DFT results

1. UAs2(1 0 0) slab (space group P4/nmm), thickness t = 3.9 Å: DFT-PBEsol calculated direct band gap 0.436 eV